DFT results

formula  space group  theory  bulk modulus [GPa]
Cr3WSb8  P422  PBEsol  95